compound	case	method	smallest interatomic distance between non-bonded adsorbate H and surface B atoms [Å]
EtSH adsorbed on a free monolayer of h-BN	undissociated, 0.74 molecules/nm²	r2SCAN+rVV10	2.86